Computed values

| Compound | Method | Shortest C-Co distance (adsorbate C, surface Co) [Å] | Maximum C–C bond distance in the adsorbate [Å] |
|---|---|---|---|
| adsorbed cyclo-CH2CH2CHCHCH on the (0001) surface of cobalt | rev-vdW-DF2 | 2.01 | 1.54 |